Compound  System  Functional  Remark  Transition level above valence band of ZnO (+2/+1) [eV]  Transition level above valence band of ZnO (+2/0) [eV]
near-interface oxygen vacancy in the a-Al₂O₃/ZnO(112̄0) stack  5.3 Å into the amorphous Al2O3 from interface 2, at a site bonded to 3 Al  HISS  one site in one model; one charge is only metastable; a nearby site is lower; a lower state of another sort isn't counted; not converged with the cell's size; a lower structure may be missing; the same calculation in HSE06 missed its lab check  5.12  4.11